Simulation summary

Sr2Sb2O7 weberite, -2.4% biaxial strain in the (001) plane by RS-DDH -> calculated band-gap energy 4.59 eV; vs expt.: unstrained Sr2Sb2O7 (weberite, Imma): band gap = 4.0 eV
Au1 Ga1 P1 Pd4 [P4/mmm] by r²SCAN -> calculated band-gap energy 0.00 eV
As1 P1 Rb2 Se6 [Imm2] by r2SCANh+SOC -> calculated band-gap energy 1.39 eV
C3 Si1 [Pmma] by r2SCAN+SOC -> calculated band-gap energy 0.71 eV